Q: What does PET-OMAD-S (machine-learned potential) give for InAl<sub>2</sub>P<sub>2</sub>As in Imm2, orthorhombic?
A: The bulk modulus B<sub>0</sub> is 72 GPa.

Q: What does PET-MAD-S 1.6 (machine-learned potential) give for In<sub>5</sub>N<sub>4</sub>P in R3m, rhombohedral?
A: The bulk modulus B<sub>0</sub> is 115 GPa.

Q: What does PET-OMat-S (machine-learned potential) give for Y<sub>3</sub>PbB in Pm-3m, cubic?
A: The bulk modulus B<sub>0</sub> is 62 GPa.

Task: estimate the MACE-MPA-0 (machine-learned potential) result for PtPd2Ni6 in C2/m.
Answer: bulk modulus B<sub>0</sub> 196 GPa

Q: What does r2SCAN meta-GGA give for La<sub>4</sub>CuAg<sub>5</sub> in Amm2, orthorhombic?
A: The bulk modulus B<sub>0</sub> is 52 GPa.

Task: estimate the DFT (PBEsol) result for zirconium digermanide in P6<sub>2</sub>22, hexagonal.
Answer: bulk modulus B<sub>0</sub> 124 GPa

Task: estimate the MACE-MPA-0 (machine-learned potential) result for Pb<sub>2</sub>BO<sub>3</sub>Br in P321, trigonal.
Answer: bulk modulus B<sub>0</sub> 31 GPa

Q: What does PET-OMAD-S (machine-learned potential) give for Nb<sub>2</sub>Rh<sub>2</sub>AlSb in I-42d, tetragonal (on the lattice of Nb2Rh2InSb)?
A: The bulk modulus B<sub>0</sub> is 126 GPa.